DFT results

Task: estimate the LAK on r²SCAN geometries result for an O atom (bonded to 1 In, 1 Ga and 1 Zn; 3.37 Å from the defect) at an O vacancy (charge 0; the missing O was bonded to 1 Ga and 3 Zn; nearest metals Ga at 1.4 Å, Zn at 1.7 Å, Zn at 1.8 Å, Zn at 2.5 Å and Zn at 3.5 Å) in non-crystalline In–Ga–Zn oxide with [In]:[Ga]:[Zn] = 1:3:6 (remark: such values missed their lab check; a learned potential made the glass).
Answer: ¹⁷O quadrupolar coupling constant C_Q 4.56 MHz

Task: estimate the HSE06 on r²SCAN geometries result for an O atom (bonded to 2 In and 2 Zn; 2.90 Å from the defect) at an O vacancy with one H 2.8 Å away (charge -1; as H on metal; the missing O was bonded to 3 In; the metals nearest to the vacant site are In at 1.4 Å, Zn at 2.0 Å, Zn at 2.4 Å, In at 2.5 Å and Zn at 3.2 Å) in amorphous In-Zn oxide (In:Zn = 2:1) (remark: such values missed their lab check; a learned potential made the glass; the structure isn't a minimum in HSE06; it may ionize in a larger cell; metals trap two of the electrons, and in HSE06 such forms are almost never as stable as charge +1; the sign means little, as η is near 1).
Answer: ¹⁷O quadrupolar coupling constant C_Q 1.91 MHz